Q: What does GW (G0W0@r2SCAN) give for ZrTiSe2H2Br2 (space group #160)?
A: The theoretical E_gap is 2.37 eV.

Task: estimate the HSE06 result for Fe3CoSi4 (space group #146) (+3.6% biaxial strain in the (0001) plane, other dimensions held).
Answer: theoretical E_gap 0.00 eV